First-principles data

At the r²SCAN+rVV10 level, Gd,Ta-codoped polar orthorhombic HfO2 (Pca2₁) with 12.5% Gd and 12.5% Ta on the cation sites (stress-free, one quasi-random Hf24Gd4Ta4O64 cell, uniform polarization reversal with the polar and spacer layers swapping roles) (remark: this method missed its lab check; another path to the same state is lower; real films switch at far lower fields) shows an intrinsic E_c from the steepest slope of the path (forward) of 11.6 MV/cm and an intrinsic switching field from the maximum slope of the energy path, backward of 11.9 MV/cm.
At the LAK + Boltzmann transport with a constant relaxation time level, buckhornite (Pb2BiAuTe2S3) (r2SCAN structure, axes a < c < b) (remark: the same calculation in r2SCAN missed its lab check on Hall coefficients for a constant mean free path; without dispersion, so weakly bound layers or chains may lie too far apart; so anisotropic that a polycrystal's value can lie far from the mean; numerically unsure, as it hardly conducts in one direction) shows a normal Hall coefficient at 295 K (low field along a, negative for n-type conduction) of -6.46 ×10⁻¹⁰ m³/C, an ordinary R_H (B ∥ b, B → 0, 295 K) of 1.19 ×10⁻¹⁰ m³/C, a low-field ordinary R_H (295 K, H ∥ c) of -35.1 ×10⁻¹⁰ m³/C and a direction-averaged initial slope dρ_H/dB of the ordinary Hall resistivity at 295 K (negative if electron-like) of -13.5 ×10⁻¹⁰ m³/C.